HSE06 hybrid DFT run on Sc₃Pt₂Al in #71, (001) plane strained biaxially by -1% (remark: without LO-TO splitting) finished: highest zone-center phonon = 370 cm⁻¹
MACE-MPA-0 (machine-learned potential) run on MgLa₂GeO₆ in #12 (remark: without LO-TO splitting) finished: highest zone-center phonon = 652 cm⁻¹
r2SCAN meta-GGA run on Ca₂LaTaO₆ in #148, (0001) plane strained biaxially by +0.8% (remark: without LO-TO splitting) finished: highest zone-center phonon = 755 cm⁻¹
HSE06 hybrid DFT run on Cu₂Si in #166 (remark: without LO-TO splitting) finished: highest zone-center phonon = 342 cm⁻¹